DFT results

| crystal | functional | remark | result |
|---|---|---|---|
| GaSb/In0.5625Al0.4375As0.875Sb0.125 on GaSb(001) | HSE06 + spin-orbit coupling | - | CBO (In0.5625Al0.4375As0.875Sb0.125 − GaSb) -0.372 eV; VBO (GaSb − In0.5625Al0.4375As0.875Sb0.125) 0.555 eV; computed band gap Eg of GaSb 0.589 eV; computed band gap Eg of In0.5625Al0.4375As0.875Sb0.125 0.772 eV |
| tetragonal BaMoO4(101)/hexagonal MoSe2(0001), coincidence cell 2 | r2SCAN+rVV10 with HSE06 band edges | - | VBO (BaMoO4 − MoSe2) -1.44 eV; CBO (BaMoO4 − MoSe2) 2.68 eV |
| hexagonal MgB2(10-10)/trigonal Pd3P2S8(0001) interface | r2SCAN+rVV10 | this method failed a lab check: work of separation | W_sep 0.856 J/m² |
| Im-3m Li(110) on P63/mmc Ti(0001), fit 4 | r2SCAN+rVV10 | - | W_sep 1.93 J/m²; shortest interfacial contact distance 2.75 angstrom; work function difference (Li minus Ti) -1.48 eV |
| P-3m1 CaMg2As2(0001) on Pca21 ZrO2(100) | r2SCAN+rVV10 with HSE06 band edges | - | VBO (CaMg2As2 − ZrO2) 4.37 eV; CBO (CaMg2As2 − ZrO2) 0.713 eV |
| cubic TiRu(111)/tetragonal TaNi2(110) interface | r2SCAN+rVV10 | - | W_sep 5.01 J/m²; shortest interfacial contact distance 2.30 angstrom; work function difference (TiRu minus TaNi2) -0.612 eV |
| monoclinic Ba3P14(010)/tetragonal CaO2(001) | r2SCAN+rVV10 with HSE06 band edges | - | VBO (Ba3P14 − CaO2) 1.73 eV; CBO (Ba3P14 − CaO2) -0.950 eV |
| cubic Na(110)/rhombohedral KErS2(10-14) interface | r2SCAN+rVV10 | - | shortest interfacial contact distance 2.85 angstrom; interface dipole barrier 0.506 eV |